Relaxed structures from a DFT study of P on C's site at the Si core of the basal 90° Shockley partial in SiC (P63mc)

They can include metastable forms and reference structures, such as a clean host or a free molecule. Learned potentials proposed many of the starting structures, and made any amorphous part.

The defect in the dipole's cell (C447PSi448, charge -1), relaxed in r2SCAN:
896
Lattice="19.5527 -20.1928 -1.5565 17.7566 20.1928 1.5522 0 0 12.3107" pbc="T T T"
Si 8.972 -2.387 -0.183
C 8.887 -5.504 -0.063
C 17.602 -17.959 -0.011
Si 19.384 -17.34 -0.006
C 19.468 -15.446 -0.009
Si 15.963 -14.773 -0.011
Si 21.252 -14.825 -0.01
C 15.987 -12.886 -0.011
C 21.289 -12.923 -0.012
Si 14.217 -12.263 -0.012
Si 19.517 -12.288 -0.011
Si 24.855 -12.313 -0.019
C 14.209 -10.39 -0.012
C 19.521 -10.396 -0.01
C 24.864 -10.404 -0.014
Si 12.43 -9.787 -0.015
Si 17.742 -9.764 -0.01
Si 23.079 -9.765 -0.011
Si 28.433 -9.759 -0.015
C 12.41 -7.912 -0.019
C 17.716 -7.872 -0.009
C 23.064 -7.859 -0.008
C 28.438 -7.831 -0.01
Si 8.881 -7.354 -0.036
Si 14.168 -7.28 -0.011
Si 19.484 -7.244 -0.008
Si 24.843 -7.219 -0.009
Si 30.228 -7.19 -0.012
C 14.125 -5.403 -0.007
C 19.426 -5.354 -0.005
C 24.801 -5.321 -0.007
C 30.248 -5.266 -0.012
Si 10.641 -4.887 -0.018
Si 5.408 -4.814 -0.021
Si 15.869 -4.748 -0.004
Si 21.19 -4.713 -0.006
Si 26.585 -4.675 -0.015
Si 32.078 -4.675 -0.007
C 10.65 -3.055 -0.007
C 5.492 -2.928 -0.018
C 15.767 -2.856 0.005
C 21.072 -2.819 -0.007
C 26.495 -2.783 -0.003
C 32.16 -2.781 -0.006
Si 13.984 -2.253 0.006
Si 3.792 -2.24 0.012
Si 19.256 -2.201 -0.001
Si 24.627 -2.146 0.002
Si 30.378 -2.045 -0.015
C 13.781 -0.365 0.03
C 19.044 -0.316 0.002
C 36.029 -0.3 -0.002
C 4.062 -0.347 0.073
Si 5.936 0.242 0.124
Si 11.989 0.23 0.073
Si 9.406 0.204 1.204
C 8.071 -3.029 1.364
C 8.971 2.096 1.415
C 20.247 -17.979 1.536
C 22.129 -15.467 1.531
C 16.823 -15.423 1.528
Si 23.926 -14.853 1.523
Si 18.595 -14.806 1.529
C 13.335 -12.865 1.526
C 18.631 -12.909 1.529
C 23.958 -12.942 1.523
Si 16.865 -12.275 1.528
Si 22.181 -12.3 1.527
C 11.551 -10.405 1.525
C 16.862 -10.392 1.529
C 22.189 -10.402 1.528
C 27.54 -10.41 1.523
Si 9.773 -9.807 1.521
Si 15.086 -9.771 1.528
Si 20.406 -9.766 1.53
Si 25.759 -9.761 1.526
C 9.763 -7.942 1.51
C 15.06 -7.888 1.527
C 20.383 -7.867 1.532
C 25.754 -7.842 1.531
Si 11.527 -7.324 1.526
Si 16.82 -7.255 1.531
Si 22.157 -7.236 1.532
Si 27.541 -7.19 1.533
C 6.255 -5.458 1.516
C 11.506 -5.462 1.53
C 16.766 -5.37 1.534
C 22.104 -5.342 1.534
C 27.528 -5.266 1.541
Si 8.028 -4.878 1.458
Si 13.238 -4.786 1.531
Si 18.519 -4.728 1.535
Si 23.877 -4.697 1.535
Si 29.355 -4.619 1.532
C 2.892 -2.873 1.543
C 13.164 -2.895 1.544
C 18.403 -2.835 1.539
C 23.755 -2.8 1.536
C 29.364 -2.669 1.531
Si 6.373 -2.36 1.527
Si 11.393 -2.31 1.528
Si 16.604 -2.216 1.545
Si 21.923 -2.184 1.537
Si 33.119 -2.156 1.531
C 21.678 -0.301 1.535
C 33.415 -0.274 1.524
Si 19.884 0.323 1.541
Si 35.19 0.34 1.537
Si 24.965 0.411 1.544
Si 29.949 0.539 1.491
C 19.726 2.216 1.544
C 30.154 2.417 1.531
Si 5.188 2.795 1.546
Si 10.754 2.759 1.517
Si 16.154 2.822 1.548
Si 21.475 2.856 1.543
Si 31.906 2.941 1.531
C 5.256 4.696 1.537
C 10.691 4.661 1.532
C 16.069 4.713 1.544
C 21.4 4.742 1.544
C 31.959 4.825 1.541
Si 7.061 5.307 1.51
Si 12.472 5.319 1.541
Si 17.841 5.354 1.543
Si 23.156 5.388 1.546
Si 28.434 5.466 1.543
C 7.081 7.229 1.528
C 12.446 7.229 1.542
C 17.799 7.25 1.543
C 23.122 7.272 1.543
C 28.426 7.332 1.541
Si 10.657 7.858 1.539
Si 16.014 7.872 1.544
Si 21.346 7.88 1.543
Si 26.653 7.915 1.543
C 10.658 9.775 1.543
C 16.007 9.766 1.544
C 21.33 9.76 1.542
C 26.643 9.778 1.535
Si 14.229 10.408 1.545
Si 19.559 10.393 1.543
Si 24.868 10.38 1.538
C 24.864 12.249 1.534
C 14.25 12.313 1.548
C 19.572 12.284 1.545
Si 16.039 12.933 1.547
Si 21.347 12.896 1.542
C 21.389 14.778 1.543
Si 27.445 -2.311 1.554
C 11.154 -0.42 1.594
C 1.356 -0.317 1.554
C 16.384 -0.331 1.562
Si 3.159 0.301 1.57
Si 14.566 0.286 1.586
C 3.363 2.193 1.553
C 14.381 2.179 1.552
C 24.961 2.286 1.55
Si 26.705 2.94 1.564
C 26.676 4.82 1.557
C 16.095 14.825 1.551
Si 17.891 15.451 1.551
C 18.009 17.346 1.557
Si 16.259 17.999 1.556
P 27.03 -0.199 1.656
C 6.748 -0.524 1.76
C 8.279 -0.528 2.473
Si 8.807 -2.358 2.907
Si 8.881 -7.341 3.044
C 8.876 -5.48 3.02
C 30.832 -0.211 3.013
Si 32.575 0.375 3.047
Si 7.946 2.719 2.974
C 7.959 4.642 3.027
C 17.59 -17.96 3.068
Si 19.377 -17.341 3.072
C 19.463 -15.447 3.069
Si 15.958 -14.779 3.067
Si 21.248 -14.825 3.068
C 15.983 -12.892 3.067
C 21.287 -12.923 3.067
Si 14.213 -12.271 3.068
Si 19.515 -12.289 3.068
Si 24.857 -12.315 3.059
C 14.209 -10.398 3.067
C 19.52 -10.397 3.069
C 24.865 -10.405 3.065
Si 12.433 -9.792 3.063
Si 17.741 -9.766 3.069
Si 23.08 -9.766 3.068
Si 28.432 -9.759 3.064
C 12.416 -7.923 3.059
C 17.715 -7.873 3.07
C 23.063 -7.86 3.071
C 28.438 -7.83 3.072
Si 14.17 -7.281 3.064
Si 19.483 -7.245 3.071
Si 24.843 -7.22 3.071
Si 30.227 -7.19 3.071
C 14.128 -5.404 3.066
C 19.425 -5.356 3.074
C 24.799 -5.323 3.077
C 30.246 -5.265 3.076
Si 5.409 -4.82 3.065
Si 10.615 -4.831 3.05
Si 15.869 -4.745 3.073
Si 21.188 -4.715 3.075
Si 26.582 -4.674 3.103
Si 32.077 -4.675 3.071
C 5.498 -2.942 3.074
C 10.573 -2.936 3.058
C 15.764 -2.852 3.081
C 21.066 -2.822 3.078
C 26.492 -2.78 3.12
C 32.158 -2.781 3.072
Si 3.787 -2.249 3.082
Si 13.975 -2.246 3.088
Si 19.253 -2.201 3.08
Si 24.618 -2.154 3.077
Si 30.377 -2.053 3.063
C 3.979 -0.351 3.112
C 13.695 -0.364 3.143
C 19.034 -0.317 3.078
C 24.256 -0.281 3.098
C 36.028 -0.299 3.086
Si 5.769 0.239 3.148
Si 0.519 0.321 3.1
Si 17.239 0.311 3.089
Si 22.482 0.341 3.095
C 6.075 2.13 3.069
C 11.663 2.122 3.088
C 17.068 2.204 3.084
C 22.355 2.236 3.085
C 32.732 2.273 3.072
C 27.571 2.42 3.138
Si 2.497 2.83 3.095
Si 13.454 2.784 3.092
Si 18.825 2.841 3.082
Si 24.093 2.894 3.093
Si 34.501 2.877 3.078
Si 29.314 3.029 3.072
C 13.379 4.683 3.082
C 18.742 4.728 3.081
C 24.041 4.774 3.087
C 29.318 4.881 3.081
Si 9.762 5.281 3.066
Si 15.159 5.337 3.084
Si 20.505 5.368 3.081
Si 25.795 5.428 3.089
Si 31.089 5.454 3.077
C 9.761 7.21 3.076
C 15.123 7.241 3.083
C 20.464 7.258 3.081
C 25.773 7.302 3.082
Si 7.98 7.863 3.07
Si 13.334 7.865 3.083
Si 18.685 7.876 3.081
Si 23.999 7.895 3.08
Si 29.314 7.923 3.08
C 13.331 9.772 3.084
C 18.673 9.763 3.082
C 23.984 9.764 3.077
Si 11.552 10.427 3.082
Si 16.899 10.4 3.083
Si 22.213 10.385 3.08
C 16.918 12.298 3.085
C 22.216 12.267 3.08
C 11.565 12.352 3.085
Si 18.699 12.917 3.084
Si 23.989 12.866 3.073
Si 13.364 12.961 3.086
C 18.754 14.806 3.088
C 13.407 14.858 3.088
Si 20.539 15.426 3.085
Si 15.22 15.473 3.089
C 15.332 17.367 3.093
Si 18.914 17.98 3.097
Si 11.819 0.221 3.189
Si 27.907 0.613 3.481
Si 8.341 0.213 4.295
C 8.058 -3.008 4.497
Si 29.999 0.531 4.491
C 8.8 2.082 4.504
C 20.242 -17.978 4.61
C 22.127 -15.466 4.605
C 16.814 -15.431 4.607
Si 23.925 -14.852 4.598
Si 18.59 -14.81 4.608
C 13.327 -12.885 4.605
C 18.628 -12.912 4.607
C 23.957 -12.941 4.599
Si 16.86 -12.28 4.607
Si 22.181 -12.3 4.605
C 11.551 -10.406 4.601
C 16.861 -10.395 4.608
C 22.189 -10.4 4.607
C 27.54 -10.411 4.6
Si 9.774 -9.809 4.595
Si 15.085 -9.772 4.605
Si 20.407 -9.765 4.608
Si 25.759 -9.759 4.605
C 9.764 -7.944 4.582
C 15.059 -7.888 4.605
C 20.385 -7.866 4.61
C 25.756 -7.84 4.61
Si 11.526 -7.322 4.589
Si 16.82 -7.255 4.608
Si 22.16 -7.233 4.61
Si 27.543 -7.188 4.617
C 6.256 -5.464 4.597
C 11.504 -5.457 4.583
C 16.764 -5.37 4.612
C 22.106 -5.339 4.615
C 27.53 -5.266 4.631
Si 8.019 -4.869 4.556
Si 13.244 -4.796 4.605
Si 18.518 -4.728 4.614
Si 23.881 -4.689 4.62
Si 29.329 -4.59 4.609
C 2.894 -2.867 4.623
C 13.178 -2.916 4.616
C 18.401 -2.835 4.619
C 23.768 -2.794 4.627
C 29.322 -2.613 4.606
Si 11.412 -2.363 4.628
Si 6.377 -2.3 4.61
Si 16.604 -2.216 4.621
Si 21.921 -2.182 4.622
Si 33.12 -2.158 4.605
C 1.372 -0.318 4.647
C 16.397 -0.33 4.628
C 21.637 -0.304 4.617
C 33.379 -0.271 4.61
Si 14.591 0.288 4.643
Si 19.862 0.323 4.622
Si 35.171 0.34 4.621
Si 25.091 0.373 4.62
C 3.378 2.187 4.637
C 14.397 2.182 4.625
C 19.715 2.218 4.621
C 24.967 2.275 4.629
C 30.152 2.394 4.611
Si 10.685 2.686 4.601
Si 5.208 2.781 4.63
Si 16.161 2.825 4.624
Si 21.463 2.86 4.619
Si 31.903 2.939 4.613
C 10.658 4.621 4.612
C 5.263 4.686 4.617
C 16.073 4.715 4.621
C 21.395 4.746 4.619
C 26.667 4.841 4.639
C 31.951 4.816 4.618
Si 7.068 5.294 4.589
Si 12.455 5.299 4.618
Si 17.843 5.356 4.621
Si 23.149 5.401 4.617
Si 28.435 5.454 4.626
C 7.084 7.221 4.605
C 12.438 7.219 4.619
C 17.801 7.251 4.621
C 23.118 7.28 4.617
C 28.429 7.324 4.622
Si 10.655 7.858 4.615
Si 16.016 7.872 4.621
Si 21.343 7.883 4.619
Si 26.653 7.912 4.619
C 10.658 9.776 4.619
C 16.007 9.767 4.621
C 21.328 9.762 4.619
C 26.643 9.774 4.611
Si 14.23 10.41 4.621
Si 19.558 10.394 4.621
Si 24.869 10.381 4.614
C 14.25 12.316 4.623
C 19.571 12.284 4.623
C 24.866 12.253 4.611
Si 16.039 12.934 4.624
Si 21.346 12.895 4.62
C 16.095 14.827 4.626
C 21.388 14.777 4.622
Si 17.891 15.452 4.627
C 18.009 17.349 4.635
Si 16.257 18 4.632
Si 27.36 -2.06 4.662
C 6.597 -0.404 4.689
Si 3.187 0.296 4.671
Si 26.681 2.98 4.656
C 11.023 -0.533 4.838
C 26.873 -0.223 4.795
C 9.482 -0.555 5.515
Si 8.973 -2.387 5.972
C 17.59 -17.963 6.143
Si 19.378 -17.343 6.148
C 19.464 -15.449 6.146
Si 15.945 -14.794 6.145
Si 21.249 -14.826 6.146
C 15.975 -12.902 6.144
C 21.288 -12.924 6.144
Si 14.209 -12.274 6.143
Si 19.515 -12.29 6.145
Si 24.856 -12.313 6.137
C 14.206 -10.398 6.142
C 19.521 -10.398 6.146
C 24.865 -10.403 6.143
Si 12.43 -9.787 6.139
Si 17.742 -9.766 6.145
Si 23.083 -9.761 6.145
Si 28.434 -9.762 6.141
C 12.41 -7.913 6.136
C 17.716 -7.873 6.147
C 23.071 -7.851 6.148
C 28.442 -7.838 6.147
Si 8.881 -7.355 6.119
Si 14.168 -7.28 6.144
Si 19.483 -7.244 6.149
Si 24.853 -7.206 6.15
Si 30.232 -7.198 6.138
C 8.887 -5.505 6.093
C 14.125 -5.403 6.148
C 30.256 -5.283 6.133
Si 10.641 -4.887 6.137
Si 5.408 -4.815 6.135
Si 32.079 -4.68 6.143
C 10.651 -3.055 6.148
C 5.492 -2.928 6.138
C 32.165 -2.779 6.139
Si 30.378 -2.093 6.13
C 24.217 -0.27 6.13
C 30.686 -0.211 6.098
Si 22.474 0.343 6.146
Si 32.517 0.375 6.132
C 11.69 2.123 6.144
Si 7.957 2.723 6.092
Si 24.07 2.926 6.15
C 7.963 4.645 6.127
Si 9.763 5.284 6.146
Si 7.981 7.863 6.147
C 19.424 -5.355 6.152
C 24.82 -5.298 6.157
Si 15.868 -4.747 6.152
Si 21.188 -4.713 6.154
Si 26.61 -4.624 6.183
C 15.767 -2.856 6.16
C 21.063 -2.82 6.159
C 26.55 -2.693 6.234
Si 13.984 -2.252 6.161
Si 3.792 -2.24 6.168
Si 19.25 -2.2 6.16
Si 24.627 -2.124 6.176
C 13.781 -0.364 6.186
C 4.064 -0.347 6.229
C 19.029 -0.315 6.169
C 36.02 -0.301 6.157
Si 11.989 0.23 6.229
Si 0.506 0.322 6.172
Si 17.228 0.311 6.175
C 6.106 2.139 6.185
C 17.065 2.204 6.167
C 22.345 2.241 6.153
C 32.712 2.263 6.155
C 27.515 2.359 6.208
Si 2.492 2.832 6.169
Si 13.466 2.796 6.156
Si 18.824 2.84 6.163
Si 29.276 2.945 6.166
Si 34.49 2.869 6.159
C 13.384 4.69 6.157
C 18.742 4.728 6.161
C 24.031 4.798 6.152
C 29.299 4.823 6.163
Si 15.162 5.34 6.159
Si 20.505 5.369 6.16
Si 25.786 5.447 6.167
Si 31.07 5.426 6.158
C 9.762 7.212 6.153
C 15.125 7.242 6.159
C 20.465 7.258 6.159
C 25.769 7.314 6.159
Si 13.336 7.864 6.157
Si 18.686 7.877 6.16
Si 23.995 7.899 6.157
Si 29.313 7.923 6.157
C 13.333 9.77 6.158
C 18.672 9.764 6.16
C 23.982 9.767 6.154
Si 11.554 10.422 6.157
Si 16.899 10.401 6.161
Si 22.211 10.387 6.157
C 11.57 12.342 6.159
C 16.918 12.299 6.163
C 22.216 12.267 6.158
Si 18.699 12.918 6.162
Si 23.99 12.863 6.152
Si 13.366 12.959 6.162
C 18.753 14.808 6.165
C 13.411 14.857 6.163
Si 20.539 15.429 6.164
Si 15.221 15.474 6.165
C 15.332 17.37 6.168
Si 18.916 17.98 6.177
Si 5.937 0.242 6.28
Si 27.165 0.538 6.497
Si 9.406 0.204 7.359
C 8.072 -3.029 7.519
Si 8.028 -4.878 7.613
Si 25.08 0.526 7.58
C 8.971 2.096 7.57
C 20.246 -17.98 7.689
C 22.129 -15.468 7.685
C 16.816 -15.429 7.682
Si 23.926 -14.853 7.678
Si 18.591 -14.809 7.683
C 13.331 -12.876 7.683
C 18.628 -12.912 7.683
C 23.958 -12.942 7.678
Si 16.86 -12.28 7.682
Si 22.182 -12.298 7.682
C 11.551 -10.404 7.678
C 16.861 -10.395 7.682
C 22.191 -10.398 7.683
C 27.54 -10.413 7.678
Si 9.773 -9.807 7.676
Si 15.085 -9.773 7.681
Si 20.408 -9.764 7.684
Si 25.76 -9.758 7.681
C 9.763 -7.941 7.666
C 15.06 -7.89 7.681
C 20.386 -7.865 7.687
C 25.76 -7.838 7.686
Si 11.527 -7.324 7.681
Si 16.82 -7.256 7.685
Si 22.162 -7.23 7.687
Si 27.548 -7.19 7.688
C 6.256 -5.458 7.671
C 11.505 -5.462 7.685
C 16.764 -5.371 7.69
C 22.109 -5.337 7.691
C 27.553 -5.273 7.696
Si 13.237 -4.785 7.686
Si 18.517 -4.728 7.692
Si 23.883 -4.681 7.693
Si 29.382 -4.648 7.688
C 2.891 -2.873 7.698
C 13.163 -2.894 7.699
C 18.399 -2.835 7.698
C 23.76 -2.789 7.699
C 29.454 -2.755 7.69
Si 6.373 -2.36 7.683
Si 11.393 -2.31 7.683
Si 16.601 -2.216 7.703
Si 21.926 -2.179 7.696
Si 33.115 -2.163 7.688
Si 27.656 -2.092 7.736
C 11.154 -0.42 7.75
C 1.357 -0.318 7.707
C 16.381 -0.33 7.722
C 21.674 -0.297 7.7
C 33.366 -0.274 7.673
Si 3.159 0.301 7.724
Si 14.565 0.286 7.744
Si 19.883 0.325 7.704
Si 35.167 0.338 7.688
Si 29.948 0.396 7.693
C 3.363 2.192 7.708
C 14.381 2.18 7.709
C 19.724 2.219 7.701
C 30.094 2.291 7.705
C 24.911 2.383 7.7
Si 5.189 2.795 7.701
Si 10.755 2.759 7.673
Si 16.154 2.823 7.705
Si 21.473 2.86 7.699
Si 31.866 2.895 7.699
Si 26.66 3.007 7.733
C 5.256 4.696 7.692
C 10.691 4.661 7.687
C 16.069 4.714 7.7
C 21.399 4.745 7.7
C 31.929 4.784 7.697
C 26.666 4.861 7.71
Si 7.061 5.307 7.665
Si 12.472 5.318 7.696
Si 17.841 5.355 7.7
Si 23.152 5.398 7.702
Si 28.433 5.459 7.698
C 7.081 7.228 7.683
C 12.446 7.229 7.697
C 17.8 7.25 7.699
C 23.12 7.279 7.698
C 28.429 7.327 7.694
Si 10.658 7.857 7.694
Si 16.015 7.872 7.699
Si 21.344 7.883 7.698
Si 26.653 7.917 7.696
C 10.66 9.775 7.697
C 16.007 9.767 7.699
C 21.328 9.762 7.697
C 26.644 9.779 7.69
Si 14.229 10.408 7.699
Si 19.558 10.395 7.699
Si 24.867 10.38 7.693
C 24.864 12.249 7.689
C 14.249 12.314 7.701
C 19.571 12.285 7.7
Si 16.038 12.934 7.702
Si 21.346 12.897 7.697
C 16.093 14.827 7.704
C 21.389 14.779 7.699
Si 17.89 15.451 7.705
C 18.006 17.347 7.711
Si 16.254 17.999 7.709
C 28.176 -0.249 7.805
C 6.749 -0.524 7.915
C 8.279 -0.528 8.628
Si 8.807 -2.358 9.062
Si 7.946 2.719 9.129
C 17.596 -17.96 9.219
Si 19.379 -17.34 9.224
C 19.465 -15.446 9.222
Si 15.96 -14.778 9.223
Si 21.249 -14.824 9.222
C 15.985 -12.89 9.223
C 21.287 -12.922 9.22
Si 14.215 -12.268 9.221
Si 19.515 -12.288 9.221
Si 24.857 -12.315 9.214
C 14.209 -10.395 9.219
C 19.52 -10.396 9.222
C 24.867 -10.404 9.219
Si 12.433 -9.792 9.218
Si 17.741 -9.765 9.221
Si 23.083 -9.761 9.222
Si 28.434 -9.762 9.218
C 12.416 -7.923 9.214
C 17.715 -7.873 9.223
C 23.072 -7.851 9.225
C 28.443 -7.838 9.225
Si 8.881 -7.341 9.2
Si 14.17 -7.282 9.219
Si 19.483 -7.244 9.225
Si 24.855 -7.205 9.224
Si 30.232 -7.199 9.231
C 8.876 -5.48 9.176
C 14.127 -5.404 9.221
C 19.425 -5.355 9.229
C 24.824 -5.298 9.225
C 30.259 -5.284 9.241
Si 5.408 -4.82 9.22
Si 10.615 -4.831 9.206
Si 15.867 -4.746 9.229
Si 21.188 -4.713 9.229
Si 32.085 -4.687 9.232
Si 26.616 -4.625 9.219
C 5.497 -2.942 9.229
C 10.573 -2.936 9.213
C 15.762 -2.853 9.238
C 21.065 -2.821 9.232
C 32.182 -2.796 9.239
C 26.563 -2.698 9.209
Si 3.787 -2.249 9.237
Si 13.974 -2.247 9.244
Si 19.253 -2.201 9.235
Si 24.67 -2.119 9.203
Si 30.41 -2.093 9.236
C 19.04 -0.317 9.239
C 36.023 -0.3 9.231
C 24.382 -0.241 9.177
C 30.798 -0.239 9.218
Si 0.516 0.321 9.249
Si 17.242 0.311 9.248
Si 22.55 0.351 9.214
Si 32.553 0.363 9.232
C 6.075 2.13 9.224
C 11.663 2.122 9.244
C 17.071 2.205 9.242
C 22.358 2.242 9.24
C 32.721 2.26 9.233
Si 2.496 2.829 9.249
Si 13.454 2.784 9.248
Si 18.829 2.841 9.239
Si 34.494 2.871 9.234
Si 29.286 2.986 9.245
C 7.959 4.642 9.183
C 13.379 4.683 9.238
C 18.744 4.729 9.239
C 29.308 4.854 9.232
Si 9.762 5.281 9.222
Si 15.159 5.337 9.239
Si 20.507 5.369 9.239
Si 31.077 5.438 9.237
Si 25.787 5.453 9.247
C 9.762 7.21 9.231
C 15.124 7.241 9.238
C 20.466 7.258 9.238
C 25.77 7.319 9.237
Si 7.98 7.862 9.225
Si 13.335 7.864 9.238
Si 18.686 7.877 9.238
Si 23.995 7.9 9.238
Si 29.314 7.925 9.232
C 13.333 9.771 9.239
C 18.672 9.764 9.237
C 23.982 9.768 9.234
Si 11.554 10.424 9.237
Si 16.899 10.401 9.238
Si 22.211 10.387 9.235
C 11.567 12.348 9.24
C 16.917 12.299 9.24
C 22.216 12.268 9.235
Si 18.698 12.918 9.24
Si 23.989 12.866 9.228
Si 13.365 12.959 9.24
C 18.753 14.807 9.242
C 13.409 14.856 9.241
Si 20.538 15.426 9.24
Si 15.219 15.473 9.244
C 15.33 17.37 9.246
C 3.979 -0.351 9.267
C 13.693 -0.364 9.299
Si 5.77 0.239 9.303
Si 11.818 0.221 9.345
C 27.523 2.405 9.261
Si 24.08 2.924 9.253
C 24.035 4.798 9.251
Si 18.913 17.979 9.251
Si 27.862 0.577 9.453
Si 8.341 0.213 10.45
C 9.764 -7.944 10.739
Si 11.526 -7.322 10.745
C 11.504 -5.457 10.738
Si 8.019 -4.869 10.712
C 8.057 -3.008 10.653
Si 29.925 0.547 10.746
C 8.8 2.082 10.66
Si 7.068 5.294 10.745
C 20.245 -17.977 10.764
C 22.128 -15.465 10.76
C 16.824 -15.424 10.761
Si 23.925 -14.851 10.753
Si 18.596 -14.806 10.762
C 13.336 -12.864 10.761
C 18.632 -12.909 10.761
C 23.957 -12.941 10.753
Si 16.865 -12.274 10.761
Si 22.181 -12.299 10.758
C 11.551 -10.404 10.757
C 16.862 -10.391 10.761
C 22.19 -10.4 10.76
C 27.54 -10.412 10.755
Si 9.774 -9.808 10.752
Si 15.085 -9.769 10.759
Si 20.407 -9.764 10.761
Si 25.759 -9.759 10.758
C 15.059 -7.886 10.76
C 20.386 -7.864 10.763
C 25.757 -7.84 10.763
Si 16.82 -7.255 10.763
Si 22.162 -7.231 10.764
Si 27.544 -7.189 10.759
C 6.256 -5.464 10.753
C 16.765 -5.37 10.767
C 22.111 -5.335 10.765
C 27.533 -5.267 10.762
Si 13.244 -4.797 10.761
Si 18.518 -4.728 10.768
Si 23.887 -4.681 10.759
Si 29.334 -4.59 10.766
C 2.894 -2.867 10.778
C 13.177 -2.917 10.771
C 18.401 -2.836 10.773
C 23.785 -2.78 10.752
C 29.334 -2.614 10.767
Si 11.412 -2.363 10.784
Si 6.377 -2.3 10.765
Si 16.604 -2.217 10.776
Si 21.938 -2.181 10.761
Si 33.128 -2.161 10.772
Si 27.378 -2.061 10.79
C 6.597 -0.404 10.844
C 1.371 -0.318 10.798
C 16.398 -0.331 10.784
C 21.694 -0.3 10.751
C 33.4 -0.276 10.761
C 26.89 -0.232 10.797
Si 3.186 0.296 10.824
Si 14.591 0.288 10.799
Si 19.892 0.324 10.768
Si 35.18 0.34 10.77
Si 25.152 0.393 10.761
C 3.377 2.187 10.791
C 14.398 2.182 10.781
C 19.725 2.217 10.778
C 24.976 2.285 10.779
C 30.156 2.412 10.776
Si 10.685 2.686 10.756
Si 5.208 2.781 10.784
Si 16.162 2.825 10.779
Si 21.473 2.857 10.778
Si 31.905 2.938 10.776
Si 26.682 3.002 10.792
C 10.658 4.621 10.767
C 5.263 4.686 10.772
C 16.074 4.715 10.777
C 21.399 4.744 10.779
C 31.954 4.819 10.774
C 26.668 4.859 10.781
Si 12.455 5.298 10.773
Si 17.844 5.356 10.777
Si 23.152 5.401 10.784
Si 28.436 5.467 10.774
C 7.084 7.221 10.761
C 12.438 7.218 10.774
C 17.801 7.251 10.776
C 23.119 7.28 10.779
C 28.429 7.333 10.77
Si 10.655 7.857 10.771
Si 16.016 7.872 10.776
Si 21.344 7.883 10.777
Si 26.653 7.915 10.776
C 10.66 9.775 10.775
C 16.007 9.767 10.777
C 21.328 9.762 10.775
C 26.643 9.777 10.769
Si 14.23 10.409 10.777
Si 19.558 10.394 10.776
Si 24.868 10.382 10.771
C 14.249 12.315 10.779
C 19.57 12.284 10.778
C 24.865 12.254 10.767
Si 16.039 12.934 10.779
Si 21.345 12.896 10.775
C 16.094 14.827 10.782
C 21.388 14.777 10.777
Si 17.89 15.452 10.783
C 18.007 17.349 10.79
Si 16.255 17.999 10.788
C 11.023 -0.533 10.994
C 9.482 -0.555 11.671
Si 27.918 0.606 12.162
Si 7.957 2.723 12.247
C 24.28 -0.273 12.28
C 30.81 -0.205 12.274
Si 0.51 0.323 12.325
Si 17.235 0.31 12.325
Si 22.505 0.342 12.295
Si 32.563 0.372 12.301
C 6.105 2.139 12.34
C 11.69 2.123 12.299
C 17.068 2.204 12.321
C 22.362 2.237 12.314
C 32.738 2.269 12.308
C 27.562 2.44 12.312
Si 2.494 2.833 12.324
Si 13.466 2.796 12.311
Si 18.828 2.838 12.317
Si 24.099 2.896 12.313
Si 34.504 2.874 12.312
Si 29.313 3.031 12.312
C 7.963 4.645 12.282
C 13.384 4.69 12.313
C 18.743 4.727 12.316
C 24.044 4.776 12.318
C 29.317 4.886 12.313
Si 9.763 5.284 12.301
Si 15.162 5.34 12.314
Si 20.506 5.366 12.316
Si 25.797 5.433 12.328
Si 31.088 5.454 12.314
C 9.762 7.212 12.308
C 15.125 7.242 12.314
C 20.465 7.257 12.315
C 25.773 7.306 12.318
Si 7.981 7.863 12.303
Si 13.336 7.864 12.312
Si 18.686 7.876 12.316
Si 23.999 7.896 12.316
Si 29.315 7.925 12.312
C 13.333 9.769 12.314
C 18.673 9.763 12.316
C 23.984 9.765 12.311
Si 11.554 10.422 12.316
Si 16.899 10.4 12.316
Si 22.212 10.385 12.313
C 11.57 12.341 12.322
C 16.918 12.298 12.318
C 22.216 12.266 12.313
Si 18.699 12.918 12.317
Si 23.99 12.863 12.308
Si 13.366 12.957 12.321
C 18.753 14.808 12.32
C 13.413 14.852 12.326
Si 20.539 15.429 12.319
Si 15.222 15.472 12.324
C 15.338 17.366 12.329
Si 18.916 17.98 12.332
